DFT results

α-Ga2O3 (R-3c) with W on 3.12% of the Ga sites (1.3×10²¹ cm⁻³), periodic array of neutral dopants, at the undoped r2SCAN lattice, site symmetry 3, no spin-orbit coupling
functional: HSE06 on r2SCAN geometries
remark: not checked against measurements
share of the conduction band edge on W: 0.7 %
spin splitting of the conduction band edge (minority minus majority): 0.030 eV